Calculated properties

crystal & symmetry & case & functional & remark & isotropic ⁴⁷Ti hyperfine coupling a [MHz] & axial ⁴⁷Ti hyperfine coupling b (A∥ = a + 2b) [MHz] \\
\hline
rutile TiO₂ & P4₂/mnm, No. 136 & Ga incorporated on the Ti sublattice paired with an O vacancy, charge +2, spin 1/2, about C1 symmetry, nucleus: Ti with 6 O at 1.80 to 2.18 Å, 2.18 Å from the atom with the most spin & r2SCAN on HSE06 geometries & in a test radical the isotropic part was over 25% off the all-electron value & 3.52 & 0.22 \\